DFT results

| Formula | Symmetry | System | Theory | Remark | Net moment [μB/atom] |
|---|---|---|---|---|---|
| CdMnTe₂ | Cm | - | SCAN | - | 0.00 |
| MnFe4O7 | C2/c | - | r²SCAN | - | 0.00 |
| BaMnGe | P4/nmm | (001) plane strained biaxially by -1.6% | vdW-DF-cx | - | 0.00 |
| rock-salt manganese sulfide | - | using the MnSe cell parameters | LDA | doubtful | 2.18 |
| FeCo₂MoO₆ | R3 | - | r²SCAN | - | 0.40 |
| TiReTe₄ | P-6m2 | - | rev-vdW-DF2 | - | 0.02 |
| FeNiHgPb | P4mm | - | LDA | - | 0.68 |
| CoNiO2 | R-3m | -2.4% biaxial strain in the (0001) plane | PBEsol | - | 0.25 |
| MoCoSi | F-43m | (001) plane strained biaxially by -1% | PBEsol | - | 0.16 |
| Sr₂MgOsO₆ | Fm-3m | +6.75% [110]/[001] shear strain | PBEsol | - | 0.17 |
| FeCo₃S₈ | R-3 | (0001) plane strained biaxially by -1% | LDA | - | 0.21 |
| BiCrS₂Br₂ | Pmm2 | +3.6% [010] uniaxial strain | vdW-DF2 | - | 0.50 |